Calculated properties

An O atom (bonded to 4 Ga; to 3 Ga without the defect; 2.87 Å from the defect) at interstitial H (charge -1; as H on metal; nearest metals Ga at 1.5 Å, Zn at 1.7 Å, Ga at 2.9 Å, Ga at 3.3 Å and Ga at 3.4 Å) in amorphous indium gallium zinc oxide with an atomic ratio of In:Ga:Zn = 1:4:1 was studied in HSE06 on r2SCAN geometries (remark: such values missed their lab check; a learned potential made the glass; usually not the lowest form at this charge), where its C_Q (e²qQ/h) of ¹⁷O equals 4.75 MHz. Within transition-state theory on r2SCAN+rVV10, one H2O molecule in amorphous Ta2O5 (at one cell's bottleneck, in a ring of 5 Ta and 5 O atoms, centred 1.7 Å from the nearest atom of the undisturbed glass, closest contact H to O 1.77 Å) (remark: not checked against measurements; a learned potential made the glass; for the intact gas, which may also react with the glass; a lower path may be missing; uncertain by an order of magnitude or more; a real film may be far more permeable) is found to have a log₁₀[P/(mol m⁻¹ s⁻¹ Pa⁻¹)] (that cell, dilute gas, 200 °C) of -27.6 and a log₁₀[P/(mol m⁻¹ s⁻¹ Pa⁻¹)] (that cell, dilute gas, 400 °C) of -24.2. Within DFT (PBEsol), Sc_Al at the Σ5 (310)[001] STGB in L1₂ Al₃Sc (one antisite atom per 1.06 nm²) (remark: not checked against measurements) is found to have a change in interfacial cohesion per antisite atom from the Rice-Wang thermodynamic model (negative = embrittling), antisite atom relaxed to its most stable site on either fracture surface of 0.30 eV. Within r2SCAN+rVV10, P21/c Hf₀.₅Zr₀.₅O₂ with 6.25% of the cations replaced by Al, charge-balanced by O vacancies at 1.56% site concentration (clamped to the polar phase's (111) plane at +1% biaxial strain, in its own lowest orientation, one quasi-random Hf15Zr15Al2O63 cell) (remark: not checked against measurements; the monoclinic phase is strongly distorted) is found to have an energy relative to the polar orthorhombic Pca2_1 film of 46.4 meV per formula unit. the isolated neutral Zr–Xe diatomic system (lowest electronic state found, spin-unrestricted) was studied in scalar-relativistic Hartree-Fock (remark: unlike r2SCAN's), where its number of unpaired electrons (nα − nβ) at r = 0.6 Å equals 2, its number of unpaired electrons (nα − nβ) at r = 1.2 Å equals 4, its number of unpaired electrons (nα − nβ) at r = 1.3 Å equals 6, its number of unpaired electrons (nα − nβ) at r = 1.4 Å equals 6, its number of unpaired electrons (nα − nβ) at r = 1.5 Å equals 4 and its number of unpaired electrons (nα − nβ) at r = 1.6 Å equals 4. Within r2SCAN+rVV10, one Ir atom on free-standing monolayer 1H-WSe2 with two neighbouring Se vacancies in the upper face (remark: this method missed its lab check) is found to have a binding strength at the deepest site, measured from the isolated atom (positive if bound) of 6.23 eV, a saddle-point energy for permeation relative to the free atom of -2.58 eV, a most favorable site energy measured from bulk iridium of 1.35 eV, an energy relative to bulk Ir at the transition state for passing through of 5.01 eV, an energy at the most stable site relative to an adatom on the pristine sheet of -3.68 eV and an ETS for penetration vs. adatom on the pristine sheet of -0.03 eV. The etch step (*Ge)(*Si)(*SiF)SiF + HF(g) → (*Ge)(*Si)SiF2 + *SiHF (HF breaking the Si-Si dimer bond; Ge in place of one of the site's Si neighbours) on Si(100)-(2×1), with one F on each dimer atom (1.18 nm² cell) was studied in ωB97M-V//r2SCAN+rVV10 (remark: not checked against measurements), where its reactant adsorption energy before reaction (negative means binding) equals -0.41 eV and its energy of the product relative to the separated reactants equals -1.74 eV. Within ωB97M-V//ωB97X-D3(BJ), the reactant complex of the gas-phase ligand exchange Ru(C2H5)Cp(CO)2 + Al(CH3)2Cl → RuCpCl(CO)2 + Al(C2H5)(CH3)2 (singlet) (remark: not checked against measurements) is found to have an enthalpy change from the free reactants at 298 K of -43.0 kJ mol⁻¹.